When I-adsorbed Al(100) (θ = 6.3 I/nm², initially adsorbate-free surface) (in-plane supercell area: 1.27 nm2) is calculated with r2SCAN+rVV10 (remark: a rebuilt layer, which a real surface needn't reach; from a provisional projection), the avg. ICOHP(Al–Al) of intact backbonds before modification (lifted surface Al bound to 1 added I) is -2.58 eV and the average ICOHP of the intact back bonds to Al after modification, for a lifted surface Al atom bonded to 1 added I is -2.47 eV.